1. Ni<sub>2</sub>SeTe in P-6m2: revPBE average DOS within approximately ±0.2 eV of the Fermi level 0.659 states/eV per atom, average band velocity magnitude at E<sub>F</sub> 4.129 10⁵ m/s
2. La<sub>2</sub>CuTiSe<sub>6</sub> in Fm-3m: GGA-PBEsol mass density 6.255 g/cm³, average nearest-neighbor distance ⟨d<sub>NN</sub>⟩ 2.612 Å, lattice constant a 9.713 Å, mean distance between the selenium site and the 2 closest atoms 2.428 Å